Simulation summary

a-Si3N4 with an areal density of 4.3 per nm² for NH2 and 4.3 per nm² for NH, reaction Mo(CO)6 → MoC6O6(NH2)* (in which the surface's Si-N bond parts, with what it took from the surface in brackets) at a full inhibitor layer of acetylacetone (enol) (bound by Hacac + NH2* → C5H7O2* + NH3; 3.4 per nm²), less one molecule per cell,, slab cell with a surface area of 1.16 nm²
functional: r2SCAN+rVV10
remark: an unconfirmed saddle; one patch of a glass that a learned potential made; the slab has a lower form
Bader atomic charge of the Si atom taking part in the reaction, at the transition state: 3.07 e
Bader atomic charge of the N atom taking part in the reaction, at the transition state: -1.39 e
Bader atomic charge of the C atom taking part in the reaction, at the transition state: 0.96 e
Bader atomic charge of the O atom taking part in the reaction, at the transition state: -1.40 e

alpha-quartz SiO2, Te at the O position, spin-polarized, total moment 2 μB at charge state +2 and 1 μB at charge state +1, not the lowest-energy structure but a metastable one at charge state +2
functional: HSE06
remark: such energies were too low in their lab check
vertical emission energy for radiative electron capture at charge state +2: 4.39 eV
vertical valence-band-to-defect transition energy, initial charge +2: 3.44 eV